Compound; System; Method; Length of the Ta-H bond being cleaved [Å]; Mayer bond order (MBO) of the Ta–H bond being broken; Length of the H-N bond being cleaved [Å]; Mayer bond order (MBO) of the H–N bond being broken; d(Ta–N) of the forming bond [Å]; BO_Mayer(Ta–N) of the forming bond
the transition state of the gas-phase protolysis TaH(NH2)2Cp2 + NH3 → Ta(NH2)3Cp2 + H2; singlet path; ωB97X-D3(BJ); 2.02; 0.43; 1.42; 0.28; 2.19; 0.69